First-principles data

RPBE on rescaled r2SCAN geometries gives C bound to the Mo vacancy in MoP in P-6m2 (carbon with 3 P and 1 Mo in its coordination shell) (remark: not checked against measurements) a binding energy of interstitial C to the vacancy (positive if they attract, without zero-point energy) of 1.59 eV and a binding energy of interstitial C to the vacancy (positive if they attract, with zero-point energy from r2SCAN) of 1.55 eV.